Calculated properties

When SrPbW2Se8 (I-4) is calculated with GW (G₀W₀@r2SCAN), the calculated band gap is 1.36 eV.